{"formula": "Hg2GeSe4", "sg": "I-4", "case": "electron transport", "xc": "r²SCAN+SOC", "remark": "The undoped crystal's own electrons and holes change the coefficient by 10 μV/K or more up to 10¹⁸ per cm³ at 900 K, and the second set's often at heavier doping and lower temperature too. Those values hang on the gap, and on giving electrons and holes the same relaxation time. r2SCAN usually makes a gap too narrow. HSE06 gives these bands a gap of 1.14 eV", "Seebeck coefficient at room temperature and a carrier concentration of 1e+18 cm⁻³ [μV/K]": -202, "Seebeck coefficient at room temperature and a carrier concentration of 1e+19 cm⁻³ [μV/K]": -68, "Seebeck coefficient at room temperature and a carrier concentration of 1e+20 cm⁻³ [μV/K]": -22}
{"formula": "BaSrTiS4", "sg": "P21/m", "case": "electron transport", "xc": "r²SCAN+SOC", "Seebeck coefficient at room temperature and a carrier concentration of 1e+18 cm⁻³ [μV/K]": -603, "Seebeck coefficient at room temperature and a carrier concentration of 1e+19 cm⁻³ [μV/K]": -405, "Seebeck coefficient at room temperature and a carrier concentration of 1e+20 cm⁻³ [μV/K]": -210, "Seebeck coefficient at room temperature and a carrier concentration of 1e+21 cm⁻³ [μV/K]": -43}
{"formula": "CaB6", "sg": "Pm-3m", "case": "electron transport", "xc": "r²SCAN+SOC", "remark": "The undoped crystal's own electrons and holes change the coefficient by 10 μV/K or more up to 10²⁰ per cm³ at 300 K, up to 10²⁰ at 600 K and up to 10²⁰ at 900 K, and the second set's often at heavier doping and lower temperature too. Those values, of which some even have their sign reversed, hang on the overlap, and on giving electrons and holes the same relaxation time. r2SCAN can close a real gap. HSE06 gives these bands a gap of 0.37 eV", "Seebeck coefficient at room temperature and a carrier concentration of 1e+18 cm⁻³ [μV/K]": 16, "Seebeck coefficient at room temperature and a carrier concentration of 1e+19 cm⁻³ [μV/K]": 0, "Seebeck coefficient at room temperature and a carrier concentration of 1e+20 cm⁻³ [μV/K]": -68, "Seebeck coefficient at room temperature and a carrier concentration of 1e+21 cm⁻³ [μV/K]": -19}
{"formula": "Cs2Pt", "sg": "P63/mmc", "case": "holes", "xc": "HSE06+SOC", "remark": "The holes are so heavy that they may hop rather than move in bands, which the calculation assumes", "Seebeck coefficient at room temperature and a carrier concentration of 1e+18 cm⁻³ [μV/K]": 778, "Seebeck coefficient at room temperature and a carrier concentration of 1e+19 cm⁻³ [μV/K]": 580, "Seebeck coefficient at room temperature and a carrier concentration of 1e+20 cm⁻³ [μV/K]": 385, "Seebeck coefficient at room temperature and a carrier concentration of 1e+21 cm⁻³ [μV/K]": 204}